Compound, Functional, Remark, "log10 k∞ at 100 °C (upper limit, k∞ in cm³ molecule⁻¹ s⁻¹)", "log10 k∞ at 200 °C (upper limit, k∞ in cm³ molecule⁻¹ s⁻¹)", "log10 k∞ at 300 °C (upper limit, k∞ in cm³ molecule⁻¹ s⁻¹)", "log10 k∞ at 400 °C (upper limit, k∞ in cm³ molecule⁻¹ s⁻¹)"
exchange reaction Ta(C2H5)F4(g) + Zn(C2H5)2(g) → Ta(C2H5)2F3(g) + Zn(C2H5)F(g), collision-limit rate theory on r2SCAN-D4//ωB97X-D3(BJ), "not checked against measurements; no saddle was found, and the real rate may be far lower; one step's saddle wasn't found in DFT", -18.4, -16.5, -15.2, -14.4
the gas-phase ligand exchange ScH2Cl + SiH4 → ScH3 + SiH3Cl, collision-limit rate theory on PW6B95-D3(BJ)//ωB97X-D3(BJ), "not checked against measurements; no saddle was found, and the real rate may be far lower", -30.1, -25.6, -22.8, -20.7
the gas-phase ligand exchange GaF3 + Ga(CH3)3 → Ga(CH3)F2 + Ga(CH3)2F, collision theory for hard spheres 5 Å across, "not checked against measurements; no saddle was found, and the real rate may be far lower; the pair may be trapped as a complex", -9.5, -9.5, -9.5, -9.4
gas-phase reaction between AlH(CH3)2 and atomic Br yielding Al(CH3)2 and HBr by abstraction, collision-limit rate theory on r2SCAN-D4//ωB97X-D3(BJ), "no saddle was found, and the real rate may be far lower; the pair may be trapped as a complex", -9.4, -9.4, -9.3, -9.3